Within DFT (PBEsol), GaAlNSb (P4̄m2) is found to have a cell volume per atom of 18 A^3/atom.